DFT results

Calculations on the gas-phase dissociation CH2(SiMe3)2 → (CH3)3SiCHSi(CH3)3 + H (parent molecule: bis(trimethylsilyl)methane) with CCSD(T)//ωB97X-D3(BJ) (remark: not checked against measurements) yield a bond dissociation energy at 0 K of 4.18 eV.